{"formula": "bare In₀.₅Ga₀.₅As(110) surface", "case": "recoil ejection of Ga from the surface, 6.373 eV primary knock-on atom Ga, 0.84 Å deeper than the outermost atom, 3 Ga–As bonds to the slab, directed along the normal toward vacuum, 1.46 nm² cell, 0 K, one simulation", "xc": "r²SCAN molecular dynamics", "magnetic moment within the Ga's atomic spheres (at 13.94 fs) [μB]": 0.00, "magnetic moment within the Ga's atomic spheres (at 25.76 fs) [μB]": 0.00, "magnetic moment within the Ga's atomic spheres (at 41.8 fs) [μB]": 0.17, "magnetic moment within the Ga's atomic spheres (at 59.58 fs) [μB]": 0.00, "magnetic moment within the Ga's atomic spheres (at 75.15 fs) [μB]": 0.00, "magnetic moment within the Ga's atomic spheres (at 95.26 fs) [μB]": 0.00}